Formula  System  Theory  Remark  Result
a-InGaZnO4  O atom (neighbours Ga at 1.84 Å (which has 3 O), Ga at 1.86 Å (4 O), In at 2.18 Å (6 O); 2.9 Å from the defect) at an O vacancy (charge +1; the missing O was bonded to 1 In, 1 Ga and 2 Zn; nearest metals Ga at 1.9 Å, Zn at 2.3 Å, In at 2.4 Å, Zn at 2.4 Å and In at 3.6 Å)  LAK on r2SCAN geometries  a learned potential made the glass; it may ionize in a larger cell; this form is never the stable one in HSE06  s-projected atomic spin population (PAW sphere) 0.005 electrons; atomic p spin population (PAW sphere) 0.056 electrons
amorphous In-Ga-Zn oxide (In:Ga:Zn = 2:3:1)  In atom (neighbours O at 2.11, 2.12, 2.14, 2.21, 2.31 and 2.40 Å; nearest metal Ga at 2.94 Å; 2.97 Å from the defect) at interstitial H (charge 0; as H on metal; nearest metals Zn at 1.9 Å, Zn at 1.9 Å, In at 2.8 Å, In at 3.0 Å and Ga at 3.2 Å)  DFT (r2SCAN)  a learned potential made the glass; this form is never the stable one in HSE06  s-projected atomic spin population (PAW sphere) -0.001 electrons; atomic p spin population (PAW sphere) -0.002 electrons; local d spin magnetization in the PAW sphere 0.000 electrons
amorphous In-Ga-Zn-O (In:Ga:Zn = 1:3:2)  O atom (neighbours Ga at 1.86 Å (which has 4 O), Zn at 1.94 Å (4 O), Zn at 1.94 Å (4 O), In at 2.40 Å (4 O); 3.21 Å from the defect) at an O vacancy holding one H (charge 0; as H on metal; the missing O was bonded to 2 In and 1 Ga; nearest metals In at 1.7 Å, In at 2.0 Å, Ga at 2.2 Å, Zn at 3.4 Å and Zn at 3.5 Å)  LAK on r2SCAN geometries  a learned potential made the glass; this form is never the stable one in HSE06  s-projected atomic spin population (PAW sphere) 0.007 electrons; atomic p spin population (PAW sphere) 0.054 electrons
amorphous In-Ga-Zn-O (In:Ga:Zn = 5:1:6)  H atom (neighbours Ga at 1.58 Å (which has 3 O); nearest O at 2.71 and 2.82 Å) at an O vacancy holding two H (charge +1; as one H on metal and a hydroxyl; the missing O was bonded to 2 In and 1 Ga; nearest metals Ga at 1.9 Å, In at 2.4 Å, In at 2.5 Å, Zn at 3.2 Å and Zn at 3.7 Å)  LAK on r2SCAN geometries  a learned potential made the glass; this form is never the stable one in HSE06  s-projected atomic spin population (PAW sphere) 0.009 electrons
amorphous In-Ga oxide (In:Ga = 2:1)  O atom (neighbours In at 2.17 Å (which has 5 O), In at 2.18 Å (6 O), In at 2.22 Å (5 O), In at 2.29 Å (6 O); 3.82 Å from the defect) at an O vacancy holding one H (charge 0; as H on metal; the missing O was bonded to 2 In and 1 Ga; nearest metals In at 1.9 Å, In at 2.0 Å, Ga at 2.7 Å, In at 3.4 Å and In at 3.6 Å)  LAK on r2SCAN geometries  a learned potential made the glass; it may ionize in a larger cell; this form is never the stable one in HSE06  s-projected atomic spin population (PAW sphere) 0.007 electrons; atomic p spin population (PAW sphere) 0.066 electrons
amorphous In-Ga-Zn-O (In:Ga:Zn = 1:4:1)  In atom (neighbours O at 2.11, 2.11, 2.13, 2.21 and 2.28 Å; nearest metal Ga at 3.08 Å; 5.36 Å from the defect) at an O vacancy (charge +1; the missing O was bonded to 3 Ga; nearest metals Ga at 1.8 Å, Ga at 2.4 Å, Ga at 2.8 Å, Ga at 2.9 Å and Ga at 3.1 Å)  DFT (r2SCAN)  a learned potential made the glass; this form is never the stable one in HSE06  s-projected atomic spin population (PAW sphere) 0.001 electrons; atomic p spin population (PAW sphere) 0.001 electrons; local d spin magnetization in the PAW sphere 0.001 electrons
amorphous In-Ga-Zn-O (In:Ga:Zn = 3:1:1)  O atom (neighbours Ga at 1.84 Å (which has 3 O), In at 2.13 Å (5 O), In at 2.41 Å (6 O); 3.22 Å from the defect) at an O vacancy (charge +1; the missing O was bonded to 2 In, 1 Ga and 1 Zn; nearest metals Ga at 1.9 Å, In at 2.4 Å, In at 2.5 Å, Zn at 2.5 Å and In at 3.6 Å)  LAK on r2SCAN geometries  a learned potential made the glass; it may ionize in a larger cell; this form is never the stable one in HSE06  s-projected atomic spin population (PAW sphere) 0.007 electrons; atomic p spin population (PAW sphere) 0.028 electrons